GGA-PBEsol gives Ge substituting for Si in Ta5AlSi2 (space group I4/mcm) (6.25% Ge) an average DOS within approximately ±0.4 eV of the Fermi level of 0.289 states/eV per atom.
HSE06+D3(BJ) predicts that tin sesquiselenide (space group R3̄m, #166) has an average DOS within approximately ±0.4 eV of the Fermi level of 0.335 states/eV per atom.
GGA-PBEsol predicts that niobium tungsten chromium nitride (NbWCrN₃) (space group Cm, #8) has an average DOS within approximately ±0.4 eV of the Fermi level of 0.309 states/eV per atom and a maximum local spin moment of 2.217 μB.
r2SCAN meta-GGA gives intermetallic Fe₇Al (space group I4/mmm, #139) an average DOS within approximately ±0.4 eV of the Fermi level of 0.558 states/eV per atom, a spin polarization around the Fermi energy of -43.09 % and a maximum local spin moment of 2.683 μB.
HSE06 hybrid DFT gives the neutral molybdenum self-interstitial (Moᵢ) in MoS₂TaTe₂ (space group Pm, #6) (24-atom cell) (remark: doubtful: the cells may differ in a second way, such as a distortion that only some of them made, so their differences needn't come from the stated change) an average DOS within approximately ±0.4 eV of the Fermi level of 0.287 states/eV per atom.
r2SCAN meta-GGA gives a neutral vacant yttrium site (VY) (site 1 of 2) in yttrium hafnium zirconium nitride (Y₂HfZrN₄) (space group P2/m, #10) (64-atom cell) (remark: doubtful) an average DOS within approximately ±0.4 eV of the Fermi level of 0.189 states/eV per atom.
r2SCAN+SOC gives zirconium replacing lanthanum (ZrLa) in lanthanum iridium palladium arsenide (LaIrPdAs₂) (space group P4/nmm, #129) (1 in 8) an average DOS within approximately ±0.4 eV of the Fermi level of 0.404 states/eV per atom.
r2SCAN meta-GGA gives CGe₂Si₃ (space group Cm, #8) an average DOS within approximately ±0.4 eV of the Fermi level of 0.037 states/eV per atom.
GGA-PBEsol gives cobalt replacing nickel (CoNi) (site 3 of 4) in intermetallic MnFe₄PdNi₄ (space group P4mm, #99) (12.5% Co) an average DOS within approximately ±0.4 eV of the Fermi level of 0.985 states/eV per atom, a spin polarization around the Fermi energy of -25.09 %, a net spin magnetisation per cell of 34.18 μB and a maximum local spin moment of 3.182 μB.
r2SCAN meta-GGA gives intermetallic Co₂Al (space group I4/mcm, #140) an average DOS within approximately ±0.4 eV of the Fermi level of 0.684 states/eV per atom, a spin polarization around the Fermi energy of -64.23 % and a maximum local spin moment of 1.580 μB.
GGA-PBEsol gives tin germanide (SnGe₅) (space group P4̄m2, #115) an average DOS within approximately ±0.4 eV of the Fermi level of 0.071 states/eV per atom.
r2SCAN meta-GGA predicts that oxygen replacing nitrogen (ON) in CNTiZr (space group R3m, #160) (1 in 7) has an average DOS within approximately ±0.4 eV of the Fermi level of 0.294 states/eV per atom.